DFT results

r²SCAN predicts that the point defect Ti<sub>Si</sub> in Co<sub>3</sub>Si [#194] (1 of 6 replaced) has a substitution energy of 0.4 eV.
rSCAN predicts that In substituting for Mg in ilmenite-type MgGeO3 [R-3] (1 in 8) (remark: doubtful: it includes the strain energy of another functional's geometry) has a substitution energy of 5.6 eV.